First-principles data

compound, space group, case, functional, remark, magnetic moment per atom [Bohr magnetons per atom]
LiLa2RuO6, P21/c, -, EV93, -, 0.3
Ti3MoRu3Co, P4mm, -, TM, -, 0.2
Nb2Co4Si3, P-3m1, at the lattice parameters of Nb2Co4Al3, BEEF-vdW, -, 0.4
Fe2PtGa3, P4/mmm, -, WC, -, 0.0
Fe2In3, P-3m1, +1% biaxial strain in the (0001) plane, hybrid DFT (HSE06), -, 1.0
CrPt2Sn, Fm-3m, -, DFT (PBEsol), not the ground state, 0.9
BaMn4O7, P63/m, -, DFT (PBEsol), not the ground state, 1.3
Ti4MnAu3, P4/mmm, on the lattice of Ti4MnCu3, r2SCAN+rVV10, -, 0.3
La4TiAsTe2, P2/m, -, mBEEF, -, 0.8
NiGeF4, C2/c, -, DFT (r2SCAN), -, 0.3
WTi2VO8, P2/m, -, DFT (PBEsol), -, 0.2
Mn3Ni, I4/mmm, under 2 GPa pressure, DFT (PBEsol), doubtful, 0.3